[rev-vdW-DF2] low-cristobalite SiO2(101) (single-silanol coverage: 4.9 nm⁻²), band of the symmetric Hf-O stretch of O bonded to C and Hf (mixed with the O-C stretch of CH3 bonded to O; one mode per cell) at the reacting site after the step O-Hf(OMe)3* + H2S → O-Hf(OMe)2(SH)* + MeOH (earlier: Hf(OMe)4 monomer binds at O-H and loses OMe as MeOH), 1.6 nm² per periodic cell (remark: not checked against measurements; the product may have lower forms; less sure, as it couples to atoms that were held): IR intensity per cell from the dynamic dipole normal to the surface = 12 km/mol